Calculated properties

crystal; symmetry; system; method; remark; result
tin antimonide SnSb3; Pmm2; -; r2SCAN; -; "lattice constant a 4.323 Å; unit-cell edge length b 6.048 Å; unit-cell edge length c 4.701 Å"
ScSbSeTe2; C2/m; isolated sheet, 1L; r2SCAN+D3(BJ); -; CBM effective mass 0.43 m_e
FePd5; Cmmm; (010) surface, 17.2 Å film; r2SCAN; doubtful: it includes the strain energy of another functional's geometry; surface formation energy 1.60 J/m2
shandite Co3Sn2Se2; -; -; r2SCAN; -; "mean density of states in a window of roughly ±0.4 eV centred on EF 0.401 states/eV per atom; spin polarization around the Fermi energy -36.81 %; maximum local spin moment 1.439 μ_B"
Ta-W compound TaW3; Immm; (0 1 0) face, 4.5 Å thick film; rMS-RPBEl; doubtful: it includes the strain energy of another functional's geometry; surface formation energy 3.21 J/m2
sodium manganese tin bromide Na2MnSnBr6; R3; -; PBEsol+SOC; -; "maximum local spin moment 4.390 μ_B; maximum magnitude of the site-projected orbital moment 0.013 μ_B"
SiTe (silicon monotelluride); Cmc21; isolated sheet, 1L; HSE06+D3; -; cleavage energy 0.21 J/m2
Y-Ru-Sn compound YRuSn2; -; film with its surfaces parallel to the (001) planes, thickness ≈ 11 Å, indices referred to the ordered cell, Pb substituted for the outermost Sn; PBEsol; -; vacuum work function 3.85 eV